Calculated properties

[LAK on r2SCAN geometries] low-density amorphous InGaZnO4 (5.24 g/cm³), Zn atom (bonded to 4 O at 1.96 to 2.02 Å), defect-free, melt-quenched sample 4 (remark: such values missed their lab check; a learned potential made the glass; the sign means little, as η is near 1): quadrupole coupling C_Q of ⁶⁷Zn = 14.4 MHz